Calculated properties

Ir2VN (R3m, #160) by r²SCAN → energy of formation -0.6 eV per atom
La3CmW6O24 (P1) by r²SCAN → energy of formation -2.8 eV per atom
Bi2MgO6 (P-31m) by r2SCAN+rVV10 → energy of formation -1.3 eV per atom
SnPbCa2Si2O10 (P-1, #2) by r²SCAN → energy of formation -2.6 eV per atom